First-principles data

## polar orthorhombic hafnia (space group Pca2₁, #29), point defect F_O, charge 0, spin 1/2, on the O site with 3 Hf at a mean 2.10 Å, about C1 symmetry, nucleus: Hf with 7 O at 2.07 to 2.19 Å, 3.3 Å from the atom with the most spin
r2SCAN on HSE06 geometries results
remark: hardly checked against measurements for such a metal; this charge is never the stable one; the electron may be partly the host's own; the orbital term is left out, and may be large; the isotropic part lacks core polarization
isotropic ¹⁷⁷Hf hyperfine coupling a: -15.5 MHz
axial ¹⁷⁷Hf hyperfine coupling b (A∥ = a + 2b): 1.88 MHz